Simulation summary

Q: What does r2SCAN give for GeSi3W2 (space group Amm2, orthorhombic) (+2.4% biaxial strain in the (001) plane)?
A: The longest Si bond length in the first coordination shell is 2.717 Å and the out-of-plane strain normal to (001) is -0.771 %.

Task: estimate the PBEsol result for CrMoO12TeW (space group P4, tetragonal).
Answer: enthalpy of formation -1.57 eV per atom